DFT results

DD-r2SCANH with spin-orbit coupling predicts that orthorhombic InZn3CuS5 (space group C2221) has a calculated band gap of 2.45 eV.
hybrid DFT (HSE06) gives BaZn2(PO4)2 (space group P21/c) a calculated band gap of 6.06 eV.